compound & space group & case & method & remark & result \\
\hline
aqueous conversion of [MnF(OH)(H2O)4]⁺ (octahedral, quintet) to [MnF(OH)(H2O)3]⁺ (square pyramidal, quintet) & - & stoichiometry completed with H₂O(l) & LC-ωPBE-D3(BJ)/SMD//B3LYP-D4 with no outer waters & not checked against measurements & standard Gibbs energy change (ΔG°, 25 °C) 16.8 kJ mol⁻¹ \\
rock salt Al0.83Sc0.17N with Ga on 50% of the cation sites & - & stress-free, one quasi-random Ga24Al16Sc8N48 cell & PBEsol & - & lattice parameter a 4.216 Å \\
scission of chemisorbed Ti(CH2) into adsorbed Ti and adsorbed CH2 on N/Ti-terminated TiN(100) & - & - & r2SCAN+rVV10//rev-vdW-DF2 & the same calculation in rev-vdW-DF2 missed its lab check & E_TS − E_IS, with the adsorbed reactant as initial state 2.06 eV \\
C_Si substitution at the Σ11 (113)[1-10] STGB in CaF2-type CoSi2 & - & 1.07 solutes per nm² of boundary & RPBE & not checked against measurements & segregation energy at the most favourable site relative to the corresponding bulk CoSi2 site, negative if bound -1.18 eV \\
α-Al2O3 & No. 167 & Si–vacancy complex (Si_Al–V_O), charge 0, spin 1/2, about C1 symmetry, nucleus: Al with 5 O at 1.87 to 2.05 Å, 3.11 Å from the atom with the most spin & PBEsol on HSE06 geometries & this charge is never the stable one; the isotropic part lacks core polarization & a_iso(²⁷Al) 466 MHz; axial part b of the aluminum-27 hyperfine interaction (A∥ = A_iso + 2b) 16.4 MHz \\
surface reaction Al(C2H5)3F* + TiF3* → Al(C2H5)2F* + Ti(C2H5)F3* on the Al-terminated γ-TiAl(110) surface & - & - & rev-vdW-DF2 & this method puts whole depositions too far uphill & Δ_rE for separately adsorbed species -0.97 eV \\
wurtzite CoO(0001) with 5.7 bridging OH per nm² (a model of cobalt's native oxide) & - & reaction [C6H6N]* + Ru(EtCp)2 → EtCp* + [C6H6N]Ru(EtCp) (Ru(EtCp)2 = bis(ethylcyclopentadienyl)ruthenium) at a full inhibitor layer of aniline (bound by aniline + OH* → C6H6N* + H2O; 3.6 per nm²), less one molecule per cell,, 1.40 nm² cell & r2SCAN+rVV10 & not checked against measurements & overall energy change of reaction from isolated reactants to isolated products 3.15 eV \\
clean (111) facet of Cu & - & reaction RuCp2 → C10H9Ru* + H* (by C-H scission; RuCp2 = bis(cyclopentadienyl)ruthenium) at a full inhibitor layer of aniline (bound by aniline → C6H6N* + ½ H2; 5.4 per nm²), less one molecule per cell,, 1.48 nm² supercell, gas pressure 10 Pa & transition-state theory on optB88-vdW//r2SCAN+rVV10 & not checked against measurements; a higher saddle may lie on the way; with estimated vibrations & Arrhenius activation energy referenced to the adsorbed state at 250 °C 3.55 eV; log10 of the forward rate constant from the adsorbed state (s⁻¹) at 250 °C -21.5; lg(k_rev/s⁻¹), T = 250 °C 4.5; log10 of the fraction of impinging molecules that react at 250 °C -31.7 \\
beta-Ga2O3 & C2/m & Ti on Ga's site next to interstitial O, in its lowest form at each charge & r2SCAN & not checked against measurements & minimum principal component of the elastic dipole tensor, charge state +1, Fermi level at the valence band maximum (positive for expansion) 6.6 eV; intermediate principal value of the force dipole tensor (elastic dipole, positive for dilation of the crystal) in the +1 charge state, E_F at the valence band top 9.3 eV; largest principal value of the elastic dipole tensor in charge state +1 with the Fermi level at the VBM (positive for lattice expansion) 12.1 eV \\
monoclinic ZrO2 & - & substitutional Li impurity at the Zr site (Li_Zr), net magnetization 0 μB (q = -1), 1 μB (q = -2) & DD-r2SCAN & one charge is never the lowest (negative U); one vibration describes it poorly; such values missed their lab check & effective harmonic phonon energy of the q = -1 potential energy curve in the -1/-2 configuration coordinate diagram 102 meV; effective harmonic phonon energy of the q = -2 potential energy curve in the -1/-2 configuration coordinate diagram 38 meV \\
CaPdIn2 & No. 63 & structure optimized with r2SCAN, axes chosen so that b > c > a & HSE06 & - & ballistic-limit conductance per cross-sectional area, current crossing the (111) plane 0.479 ×10¹⁵ S/m² \\
amorphous indium gallium zinc oxide with an atomic ratio of In:Ga:Zn = 3:1:1 & - & In atom (neighbours O at 2.07, 2.10, 2.14, 2.18, 2.19 and 2.29 Å; nearest metal Ga at 3.06 Å), defect-free, melt-quenched sample 1 & r2SCAN ΔSCF & not checked against measurements; a learned potential made the glass & In 3d binding energy relative to the average for indium in the defect-free film -0.37 eV \\
F-atom loss on electron ionization of gaseous HfH2F2 (products: HfH2F⁺ + F + 2 e⁻) & - & - & ωB97M-V//ωB97X-D3(BJ) & not checked against measurements & thermodynamic threshold (T = 0 K) 14.68 eV \\
uncovered (111) face of iridium & - & O atom (bonded to 3 Ir of the surface) of reacted RuO4 (split into O3Ru (on Ir) and O (on Ir)), adsorbed at a surface density of 0.98 × 10¹⁴ per cm² & RPBE ΔSCF on r2SCAN+rVV10 geometries & its lab check passed, but had no case like this; other products may be lower & oxygen 1s electron binding energy below the Fermi level after calibration against a single experimental peak 530.30 eV \\
a-Si3N4 with 4.3 NH2/nm² and 4.3 NH/nm² & - & bis(acetylacetonato)dioxomolybdenum adsorbed on a full inhibitor layer of acetylacetone (enol) (bound by Hacac + NH2* → C5H7O2* + NH3; 3.4 per nm²), 1.16 nm² supercell, gas pressure 10 Pa & transition-state theory on optB88-vdW//r2SCAN+rVV10 & not checked against measurements; crowded by its periodic images; one patch of a glass that a learned potential made; the slab has a lower form; with estimated vibrations & log10 of the equilibrium fractional coverage by the intact molecule at 250 °C, ignoring reactions -2.7 \\
5-atom Al nanocluster on Ru(0001) with O occupying 25% of the hcp hollows in a (2×2) superstructure & - & minimum-energy configuration found, non-reacted with the surface & RPBE & the same calculation in r2SCAN+rVV10 missed its lab check; a larger cell may hold a lower, longer shape; rests on an intact structure that is metastable against reacting with the surface & binding energy per atom relative to isolated adatoms (positive = bound) 0.15 eV; energy cost of splitting off one atom as an isolated adatom 0.21 eV; excess energy per atom relative to the bulk metal -0.33 eV; binding energy per atom relative to free atoms (positive = bound) 3.49 eV; energy required to break up into separate 3- and 2-atom clusters on the surface 0.46 eV \\
the gas-phase reaction CH2CHCHCCH2 → CH2CCHCCH + H2 & - & - & optB88-vdW//PBE0-D3(BJ) & not checked against measurements & reaction enthalpy at 298 K 177.6 kJ mol⁻¹ \\
reaction SiOC(CH3)(CHC(CH3)(O))* → acac* + Si* on Si-terminated IrSi(011) (axes b < a < c) & - & acac: acetylacetonate & harmonic transition-state theory on rev-vdW-DF2 & this method missed its lab check on barriers & log10 of the rate constant of the forward reaction in s⁻¹ at 200 °C 4.1; log10 of the rate constant of the forward reaction in s⁻¹ at 300 °C 6.0; log10 of the rate constant of the forward reaction in s⁻¹ at 400 °C 7.4; log10 of the reverse rate constant in s⁻¹ at 300 °C, per site at unit coverages 7.8 \\
reaction Al(iPr-amd)I2* → Al(iPr-amd)I* + I* on Al-terminated θ-CuAl2(001) & - & iPr-amd: N,N'-diisopropylacetamidinate & harmonic transition-state theory on r2SCAN+rVV10//rev-vdW-DF2 & the same calculation in rev-vdW-DF2 missed its lab check on barriers & log10 of the rate constant of the forward reaction in s⁻¹ at 200 °C 11.1; log10 of the rate constant of the forward reaction in s⁻¹ at 300 °C 11.4; log10 of the rate constant of the forward reaction in s⁻¹ at 400 °C 11.6; log10 of the reverse rate constant in s⁻¹ at 300 °C, per site at unit coverages 9.2; log10 of the fraction of gas-phase collisions with the surface that lead to reaction at 300 °C 0.0 \\
gaseous NHF & - & name: fluorohydridonitrogen & binary-encounter-Bethe (BEB) theory on Hartree-Fock orbitals with an ωB97M-V threshold & not checked against measurements & total electron impact ionisation cross-section at 200 eV 2.69 Å²; total electron impact ionisation cross-section at 500 eV 1.75 Å²; total electron impact ionisation cross-section at 1000 eV 1.11 Å² \\
amorphous Ga-Zn oxide (Ga:Zn = 2:1) & - & O atom (bonded to 2 Ga and 1 Zn; 2.73 Å from the defect) at an O vacancy holding one H (charge +1; as H on metal; the missing O was bonded to 3 Ga; nearest metals Ga at 1.9 Å, Ga at 2.4 Å, Ga at 2.6 Å, Ga at 3.0 Å and Zn at 3.3 Å) & r2SCAN & not checked against measurements; a learned potential made the glass; includes a lasting rearrangement of the glass; without the cell's charged background, about 0.2 eV higher per unit of positive charge; with the core hole its sign may differ & O 1s binding energy shift without final-state effects, relative to the O average in the defect-free film 0.37 eV; change in the atom's initial-state O 1s binding energy on introducing the defect 0.13 eV \\
SiCl3(a) → SiCl2(a) + Cl(a) on the Si-terminated (10-12) face of TaSi2 & - & - & optB88-vdW//rev-vdW-DF2 & not checked against measurements & Δ_rE for separately adsorbed species -0.20 eV \\
amorphous InGaO_x (In/Ga = 1/5) & - & Ga atom (neighbours O at 1.85, 1.89, 1.92, 1.97 and 2.11 Å; nearest metal Ga at 2.91 Å; 4.99 Å from the defect) at an O vacancy (charge +1; the missing O was bonded to 1 In and 3 Ga; nearest metals Ga at 1.9 Å, Ga at 2.2 Å, Ga at 2.3 Å, In at 2.5 Å and Ga at 3.4 Å) & HSE06 on r2SCAN geometries & a learned potential made the glass; this form is never the stable one in HSE06 & atomic s spin population ρ_s in the PAW sphere 0.005 electrons; l = 1 projected spin population in the atom's PAW augmentation sphere 0.004 electrons; d spin density integrated over the atom's PAW sphere 0.001 electrons \\
aqueous cleavage of the Si-Si bond of SiH3-SiH3 (a cluster model of silicon) by F⁻ with NH4⁺ & - & associative mechanism, 3 additional explicit waters, preformed etchant complex at 1 mol/L & ωB97M-V/SMD//B3LYP-D4 & this method missed its lab check; no saddle was found, so a constrained structure stands in for it & Gibbs free energy ΔG at 25 °C of the second transition state, in which the Si–Si bond breaks, referenced to infinitely separated reactants 86.1 kJ mol⁻¹; G_rel of the 3rd TS (Si-O bond-forming step, T = 25 °C, zero at separated reactants) 89.8 kJ mol⁻¹ \\
the gas-phase reaction Al(iPr-amd)(CH3)2 → Al(CH3CH(CH2)NC(CH3)NCH(CH3)CH3)(CH3) + CH4 & - & iPr-amd: N,N'-diisopropylacetamidinate & PBE0-D3(BJ) & not checked against measurements & reaction enthalpy at 298 K 135.7 kJ mol⁻¹; reaction entropy change, ΔS_r, at 298 K and 1 bar 121 J/(mol K) \\
amorphous SiOCN with 11 at.% H (Si40O40N18C10H14 model) & - & one NH3 molecule, one simulation cell's bottleneck, Si10N3O7 ring, centered 2.12 Å from the closest atom of the pristine glass, closest contact H···H = 1.96 Å & r2SCAN+rVV10 & the glass is a bond-switching model & hop length 2.6 Å; largest net host-atom displacement for the hop across the barrier 0.3 Å; barrier height of that single hop above the higher of its two minima, at coarser numerical settings 0.00 eV; single-hop migration barrier from the deeper site (coarser settings) 0.41 eV \\
gaseous HfMeCl3 & - & name: trichloro(methyl)hafnium & ωB97X-D3(BJ) & - & Hirshfeld partial charge on hafnium 0.69 e; methyl ligand charge (Hirshfeld) -0.15 e; Hirshfeld atomic charge of each Cl -0.18 e \\
ZB Al0.75Sc0.25N containing 8.33% indium (cation basis) & - & fully relaxed, single Al32Sc12In4N48 SQS & r2SCAN & not checked against measurements & total energy relative to the wurtzite structure 90.8 meV per formula unit \\
LiIrAl2 & No. 225 & after r2SCAN structural relaxation & PBEsol + Boltzmann transport with a constant relaxation time & the same calculation in r2SCAN missed its lab check on Hall coefficients for a constant mean free path & ordinary Hall effect (OHE) coefficient at 295 K (weak field, negative for electrons) 0.731 ×10⁻¹⁰ m³/C \\
gaseous Co(iPr-amd)2 & - & iPr-amd: N,N'-diisopropylacetamidinate & ωB97M-V//PBE0-D3(BJ) & - & multiplicity of the electronic ground state 4 \\
gaseous PdOCl⁻ & - & triplet, anion of: chlorooxopalladium & r2SCAN-D4//ωB97X-D3(BJ) & the singlet is spin-contaminated, so the true gap is probably about twice this & triplet-to-singlet electronic energy change 0.43 eV \\
180° wall between polar domains on the (10-10) plane of wurtzite AlN & - & IDB* model of the zigzag inversion domain boundary, ε_11 = ε_22 = -2% (3 = polar axis) & LDA on r2SCAN+rVV10 geometries & not checked against measurements & wall energy 293 mJ/m²; energy barrier for domain-wall motion by one step, per unit area 648.3 mJ/m² \\